Simulation summary

- OH-terminated amorphous SiO2 (4.1 OH nm⁻²), reaction BuCCH → C6H9* + H* (by C-H scission, opening one of the surface's Si-O bonds; BuCCH = 1-hexyne), 1.45 nm² supercell: optB88-vdW//r2SCAN+rVV10 (remark: not checked against measurements; one patch of a glass that a learned potential made; the slab has a lower form) annealed-surface reaction energy, separated reactants to adsorbed products -0.35 eV
- CaRh2B2 [Fddd], r2SCAN structure, axes a < b < c: HSE06 + Boltzmann transport with a constant mean free path (remark: not checked against measurements) relative resistivity change in a transverse magnetic field (orbital effect, averaged over three axes, B times mean free path of 100 T nm) 2.2 %, relative resistivity change in a transverse magnetic field (orbital effect, averaged over three axes, B times mean free path of 1000 T nm) 76 %, longitudinal orbital MR (three-axis average, field × mean free path = 100 T nm) 0.65 %, longitudinal orbital MR (three-axis average, field × mean free path = 1000 T nm) 15 %
- fluorinated monoclinic HfO2(-111), with 18.3 F per nm², top Hf atom (originally bonded to already come out onto the surface, 6.3 Å from its site, and has 6 F) carrying 1 dmae (the surface has 1 F fewer; dmae = 2-dimethylaminoethoxide), in a rebuilt form of the surface, 1.31 nm² cell: r2SCAN+rVV10 (remark: the surface has many rebuilt forms, and lower ones may exist; the surface is metastable, as it has a lower form) atoms-in-molecules (AIM) Bader charge of Hf 2.77 e, total Bader charge of the ligands -0.48 e, Δz of the Hf atom (positive outward) -1.17 Å, d_min(Hf–surface) 2.08 Å, number of remaining Hf–surface bonds 3
- appearance of H⁺ from gaseous AsHI under electron impact (co-products: AsI + 2 e⁻): CCSD(T)//ωB97X-D3(BJ) (remark: not checked against measurements) thermodynamic energy threshold E_thr at 0 K 16.32 eV
- β-silicon nitride [P63/m], Cr_Si, charge -2, spin 2, about Cs symmetry, nucleus: N with 2 Si at 1.66 Å and 1 Cr at 1.96 Å, 1.96 Å from the atom with the most spin: PBEsol on HSE06 geometries (remark: the sign means little, as η is near 1) quadrupolar coupling constant CQ for nitrogen-14 -1.34 MHz
- the reaction cyclo[CCHCHCHCH]* → cyclo[CCCHCHCH]* + H* on Al/Co-terminated CoAl(110): harmonic transition-state theory on r2SCAN+rVV10//rev-vdW-DF2 (remark: the same calculation in rev-vdW-DF2 missed its lab check on barriers; the slab's lower magnetic state isn't used) log10 of the forward rate constant in s⁻¹ at 200 °C 11.5, log10 of the forward rate constant in s⁻¹ at 300 °C 11.8, log10 of the forward rate constant in s⁻¹ at 400 °C 12.0, log10 of the reverse rate constant in s⁻¹ at 300 °C, per site at unit coverages 4.6
- Ge–Sn bond cleavage in GeH3-SnH3 (a cluster model of GeSn) by OH⁻ in aqueous solution, microsolvated by 3 additional H2O, c(etchant) = 1 mol/L, direct path without an adduct: ωB97M-V/SMD//B3LYP-D4 (remark: this method missed its lab check; the change with temperature is unreliable) Gibbs energy of activation at 80 °C taken as the largest increase from the reactants or any preceding minimum 115.7 kJ/mol, log10 of the per-bond transition state theory rate in s⁻¹ at 80 °C in 1 M etchant -4.2
- adlayer of IrCp on Ir(211), surface cell area 1.09 nm²: rev-vdW-DF2 (remark: a forced packing, past saturation) work function Φ at 5.5 nm⁻² 3.68 eV, average Bader charge per adsorbate at a coverage of 5.5 nm⁻² -0.08 e
- monoclinic rhodium silicide [P21/c], r²SCAN geometry, a < b < c setting: r2SCAN + Boltzmann transport with a constant mean free path (remark: this method missed its lab check; the bands' parts of the mean Hall coefficient nearly cancel, so unequal scattering could change even its sign) ordinary Hall effect (OHE) coefficient averaged over orientations at 295 K (weak field, negative for electrons) 9.20 ×10⁻¹⁰ m³/C
- AbA BcB stacking state of parallel-aligned bilayer H-MoTe2, compressed along the stacking direction at 0.5 GPa, stacking written bottom first, anions in caps: rev-vdW-DF2 (remark: not checked against measurements) energy of the valence band top measured from the vacuum level above -5.031 eV, E_CBM − E_vac (top side) -4.082 eV
- product complex of the gas-phase reaction Si(CH3)3(N(CH3)2) + Si(O)(OSiH3)3 → Si(CH2)(CH3)2(N(CH3)2) + Si(OH)(OSiH3)3, doublet; second reactant: a molecular model of a non-bridging oxygen, which is an Si-O radical; surface modeled: silica: ωB97X-D3(BJ) entropy change from the isolated reactants at 298 K and 1 bar -212.5 J/(mol K), sum of Hirshfeld charges on the atoms of the first reactant 0.30 e, excess of spin-up over spin-down electrons on the first reactant's atoms 0.97
- Ru (0001), bare, reaction Ru(tmm)(CO)3 → C7H5O3Ru* + H* (by C-H scission; Ru(tmm)(CO)3 = tricarbonyl(trimethylenemethane)ruthenium) at a full inhibitor layer of butanethiol (bound by BuSH → C4H9S* + ½ H2; 5.7 per nm²), 1.57 nm² periodic slab, gas held at 10 Pa: transition-state theory on r2SCAN+rVV10 (remark: not checked against measurements; from a constrained structure, not a true saddle; the inhibitors move aside, over an unknown barrier; with estimated vibrations) log10 of the prefactor of the reaction from the adsorbed state in s⁻¹ at 250 °C 12.5, log10(k/s⁻¹) from the adsorbed state at 250 °C -32.4
- amorphous In-Zn oxide (In:Zn = 1:3), In atom (neighbours O at 2.08, 2.08, 2.09 and 2.09 Å; nearest metal Zn at 3.08 Å; 4.33 Å from the defect) at an O vacancy (charge +1; the missing O was bonded to 1 In and 3 Zn; nearest metals In at 1.9 Å, Zn at 2.0 Å, Zn at 2.1 Å, Zn at 2.3 Å and Zn at 3.4 Å): LAK on r2SCAN geometries (remark: a learned potential made the glass; it may ionize in a larger cell; this form is never the stable one in HSE06) Ns↑ − Ns↓ in the atom's PAW sphere 0.003 electrons, np↑ − np↓ within the atomic PAW sphere 0.001 electrons, l = 2 spin population in the atom's PAW augmentation sphere 0.000 electrons
- Re-doped 2H-MoS2 (P63/mmc, 12.5% of Mo sites substituted, 2.3×10²¹ cm⁻³), bulk layered compound, periodic impurities in the neutral charge state, lattice vectors from r2SCAN+rVV10 before doping, SOC off: LAK on r2SCAN+rVV10 geometries (remark: the same calculation in HSE06 missed its lab check) free-carrier optical mass for light polarised along c (rigid-band host, equal electron concentration) 1.21 m0, basal-plane (⊥ c) electron conductivity mass of the pristine host under equivalent rigid-band n-type doping 0.729 m0
- the aqueous reaction H2SO4 + Si(OH)3(OSiF(OH)2) → SiF(OH)2(OS(O)2(OH)) + Si(OH)4, undissociated molecules at 1 mol/L in pure water, no explicit solvent: ωB97M-V/C-PCM//B3LYP-D4 (remark: checked against only a few measurements) Gibbs free energy change for the reaction at 25 °C 28.4 kJ/mol
- amorphous Si2N2O (1.7 NH2/nm², 3.4 OH/nm², 3.4 NH/nm²), inhibitor layer of (dimethylamino)trimethylsilane (bound by SiMe3(NMe2) + H* → SiC3H9* + C2H7N), 1.18 nm² supercell: r2SCAN+rVV10 (remark: this method missed its lab check on layers' densities and losses; one patch of a glass that a learned potential made; the slab has a lower form) saturation packing density, limited by available sites or by a loss of over 0.6 eV in energy gain relative to the first molecule 2.5 molecules per nm²
- amorphous InGaZnO4 of low density (5.24 g/cm³), O atom (bonded to 2 In and 1 Zn at 1.89 to 2.06 Å), defect-free, quenched sample 3: HSE06 on r2SCAN geometries (remark: such values missed their lab check; a learned potential made the glass) electric quadrupole coupling constant C_Q of the O-17 nucleus 4.22 MHz
- amorphous mixed oxide of indium, gallium and zinc in the atomic proportions 1:3:6, Zn atom (neighbours O at 2.00, 2.01 and 2.03 Å; nearest metal Zn at 2.83 Å; 2.19 Å from the defect) at an O vacancy holding one H (charge 0; as H on metal; the missing O was bonded to 1 Ga and 3 Zn; nearest metals Zn at 1.8 Å, Ga at 1.9 Å, Zn at 2.2 Å, Zn at 2.7 Å and Zn at 3.5 Å): LAK on r2SCAN geometries (remark: not checked against measurements; a learned potential made the glass; it may ionize in a larger cell; the isotropic part lacks core polarization; this form is never the stable one in HSE06) A_iso(⁶⁷Zn) 128 MHz, smallest-magnitude principal value of the ⁶⁷Zn hyperfine tensor 122 MHz, ⁶⁷Zn hyperfine coupling Ayy (intermediate-magnitude principal value) 124 MHz, ⁶⁷Zn hyperfine coupling Azz (largest-magnitude principal value) 138 MHz
- polar orthorhombic (Pca21) HfO2 with In on 6.25% of the cation sites and compensating vacancies on 1.56% of the O sites, stress-free, single Hf30In2O63 special quasirandom structure, collective polarization reversal through the nonpolar tetragonal intermediate: PBEsol (remark: not checked against measurements) ferroelectric switching barrier 61.5 meV per formula unit, ΔE(reversed − initial), same dopant site occupancy -0.8 meV per formula unit, Ps along c (ΔP/2) 50.5 μC cm⁻²
- polar orthorhombic (Pca21) HfO2 with Pb on 3.12% of the cation sites and compensating vacancies on 1.56% of the O sites, cell and ions relaxed to zero stress, single Hf31PbO63 SQS cell: r2SCAN+rVV10 mean strain-clamped static permittivity, electronic plus ionic 21.5, static dielectric constant for E ∥ a (long axis), clamped cell 19.4, ε22^S (static) 22.6, static dielectric tensor component ε33 at fixed strain, with 3 along the polar axis c 22.4
- the gas-phase reaction GaI3 + H2O → GaI2(OH) + HI: PBE0-D3(BJ) (remark: not checked against measurements; the saddle lies below the separated products; the barrier from the reactants' complex may be much higher) ΔH‡ (298 K), one step, relative to separated reactants 55.6 kJ/mol, activation entropy ΔS‡ at 298 K and 1 bar, elementary step, referenced to the isolated reactants -131 J/(mol K)
- Rh(211): SiH3OC(CF3)(CHC(CF3)(O))* -> SiH2OC(CF3)(CHC(CF3)(O))* + H*: harmonic transition-state theory on rev-vdW-DF2 (remark: this method missed its lab check on barriers; a much lower path may exist; it probably has a faster way to split; no saddle was found on the path; further bonds break past the saddle) log10 of the forward rate constant in s⁻¹ at 200 °C -7.5, log10 of the forward rate constant in s⁻¹ at 300 °C -3.5, log10 of the forward rate constant in s⁻¹ at 400 °C -0.7, log10 of the reverse rate constant in s⁻¹ at 300 °C, per site at unit coverages -16.9, log10 of the reactive sticking coefficient at 300 °C -1.7
- reaction Ru(dmbd)* → Ru* + dmbd* on Ru/Si-terminated CsCl-type RuSi(110), dmbd: 2,3-dimethylbutadiene: harmonic transition-state theory on RPBE//rev-vdW-DF2 (remark: the barrier may be too low, as DFT didn't follow the whole path; DFT didn't follow the whole path; the saddle is mainly another motion than the bond's breaking) log10 of the forward rate constant in s⁻¹ at 200 °C -10.3, log10 of the forward rate constant in s⁻¹ at 300 °C -6.2, log10 of the forward rate constant in s⁻¹ at 400 °C -3.3, log10 of the reverse rate constant in s⁻¹ at 300 °C, per site at unit coverages 8.3
- Si(111) with one H on each top Si atom, etch step (*Si)SiF3 + F2(g) → *SiF + SiF4(g) (F2 breaking the last Si-Si back bond), 1.15 nm² surface cell: ωB97M-V//r2SCAN+rVV10 (remark: not checked against measurements) overall reaction energy, separated reactants to separated products -7.95 eV
- additional copper atom in the amorphous InGaZnO4 matrix, lowest-energy site per supercell, averaged over supercells: PBEsol on r2SCAN geometries (remark: not checked against measurements; a learned potential made the glass) transition level ε(2+/+) measured from the VBM 0.62 eV
- wurtzite GaN with Ca on 16.7% of the cation sites and Ta on 8.33% of the cation sites, stress-free, one quasi-random Ga36Ca8Ta4N48 cell, single domain: r2SCAN+rVV10 piezoelectric tensor component e33 at fixed internal coordinates -0.81 C m⁻², internal-strain term of e33 1.86 C m⁻², frozen-ion elastic constant C33 380 GPa
- monoclinic gallia [C2/m], β-Ga2O3 structure, b < c < a, β = 104°, uniaxial compression along [100], all other stress components relaxed: r2SCAN compressive true stress σ_true at 10% compressive strain 9.19 GPa, compressive true stress σ_true at 12% compressive strain 8.66 GPa
- gas-phase dissociative ionization e⁻ + InMe3(C2H4) → InMe2(C2H4) + CH3⁺ + 2 e⁻: ωB97M-V//ωB97X-D3(BJ) (remark: not checked against measurements) thermodynamic energy threshold E_thr at 0 K 12.47 eV
- a-Ga-Zn-O (cation ratio Ga:Zn = 2:1), O atom (bonded to 2 Ga and 1 Zn; 3.95 Å from the defect) at interstitial H (charge +1; as a hydroxyl; nearest metals Zn at 2.2 Å, Zn at 2.4 Å, Zn at 2.5 Å, Ga at 2.7 Å and Zn at 2.9 Å): r2SCAN (remark: not checked against measurements; a learned potential made the glass; without the cell's charged background, about 0.2 eV higher per unit of positive charge; with the core hole its sign may differ) initial-state contribution to the O 1s binding energy shift from the average over O atoms in the defect-free film -0.11 eV, initial-state O 1s core-level binding energy shift relative to the same atom in the defect-free structure 0.36 eV
- amorphous mixed oxide of indium, gallium and zinc in the atomic proportions 2:2:1, In atom (bonded to 5 O at 2.02 to 2.46 Å), defect-free, melt-quenched sample 5: r2SCAN (remark: such values missed their lab check, which had only other elements; a learned potential made the glass; the sign means little, as η is near 1) quadrupole coupling constant C_Q of ¹¹⁵In -214 MHz, η (EFG) 0.91
- F at an interstitial site in amorphous In-Ga oxide (In:Ga = 2:1 at. ratio), -1 charge state, F as fluoride coordinated to one Ga (2.04 Å) and two In (2.41, 2.49 Å): r2SCAN (remark: a learned potential made the glass) wavenumber of the highest harmonic normal mode of the defect in a frozen host 331 cm⁻¹, q_Bader of that F -0.82 e
- cubic nickel monoaluminide [Pm-3m], Mo_Al: r2SCAN + defect scattering theory (remark: not checked against measurements) Δρ0/c in the dilute limit 17.0 μΩ cm per at.%